Mo$_2$Ti$_2$C$_3$N in R-3m, no. 166 by vdW-DF2 -> formation energy per atom -0.6 eV atom⁻¹
SnHgCu$_2$Te$_4$ in Ama2, no. 40 by SevenNet-l3i5 (machine-learned potential) -> formation energy per atom -0.2 eV atom⁻¹
MoLi$_2$NaF$_6$ in R-3, no. 148 by MS1 (remark: doubtful: it includes the strain energy of another functional's geometry) -> formation energy per atom -2.7 eV atom⁻¹
BiNi$_6$Ti in P4/mmm, no. 123 by MACE-MPA-0 (machine-learned potential) -> formation energy per atom -0.2 eV atom⁻¹
ordered Sr$_{0.2}$Ca$_{0.8}$O in C2/m, no. 12 by MACE-MPA-0 (machine-learned potential) -> formation energy per atom -3.0 eV atom⁻¹
Ge$_3$Sn$_2$S$_3$Se$_7$ in P3m1, no. 156 by rev-vdW-DF2 -> formation energy per atom -0.2 eV atom⁻¹
C$_{20}$H$_{16}$Cl$_4$Cu$_4$As$_4$ in P-1, no. 2 by rVV10 -> formation energy per atom 0.0 eV atom⁻¹
BiCaBaF in P4/nmm, no. 129 by revTPSS (remark: doubtful: it includes the strain energy of another functional's geometry) -> formation energy per atom -2.0 eV atom⁻¹
In$_2$Al$_2$SbTe$_3$ in Imm2, no. 44 by MS-PBEl (remark: doubtful: it includes the strain energy of another functional's geometry) -> formation energy per atom -0.2 eV atom⁻¹
Al$_3$Sc$_5$C in P6$_3$/mcm, no. 193 by PET-OMAD-S (machine-learned potential) -> formation energy per atom -0.4 eV atom⁻¹
CoCr$_3$ in Pm-3n, no. 223 by r2SCAN meta-GGA (remark: doubtful) -> formation energy per atom 0.3 eV atom⁻¹
Mn$_2$La$_2$BaO$_7$ in Cmcm, no. 63 by PBE+U -> formation energy per atom -3.0 eV atom⁻¹